Calculated properties

NbTaHfC3 in P4mm, no. 99, neutral C vacancy (next to 1 Hf, 4 Nb and 1 Ta), 48 atoms/cell by MS-PBEl => electronic DOS in a window of about ±0.4 eV centered on the Fermi energy 0.290 states/eV per atom
Ni3Pt2B2 in C2/m, no. 12 by GGA-PBEsol => electronic DOS in a window of about ±0.4 eV centered on the Fermi energy 0.609 states/eV per atom
In4Rh3 in R-3m, no. 166, neutral Rh vacancy (14-fold site), 28 atoms/cell by r²SCAN => average outward relaxation of the first-neighbor shell around the defect -0.007 Å, maximum host-atom displacement Δr_max 0.047 Å
1T-TaS2 in P-3m1, no. 164, Ru replacing Ta, 11.1% Ru doping by r2SCAN+rVV10 => lattice constant a 3.362 Å, c 5.962 Å, average bond length at the dopant site (6 nearest neighbors) 2.436 Å, relative change in mean atomic volume 0.177 %
ZnMg2O3, thin (001)-oriented layer, ~13 Å slab cut parallel to the {100} planes of the cubic parent structure by HSE06+BSE => binding energy of the first direct exciton 0.761 eV, optical gap (lowest bright exciton) 3.415 eV
Ga2ZnY9 in Cmmm, no. 65 by r²SCAN => mean atomic volume 28.4 Å³/atom
HfZrTiN2 in Cm by r²SCAN => formation enthalpy -1.68 eV per atom
Sn4S6SeTe in Cm, no. 8, Sb replacing Sn (next to 5 S and 1 Te), 1 of 8 replaced by PBEsol+D3(BJ) (remark: doubtful: it includes the strain energy of another functional's geometry) => energy of substitution 0.87 eV